Computed values

crystal; space group; method; c-axis electron effective mass [mₑ]; m_e* along b [mₑ]; electron effective mass along the a axis [mₑ]
orthorhombic AgAlTeS; I212121, No. 24; r²SCAN+rVV10; 0.21; 0.24; 0.26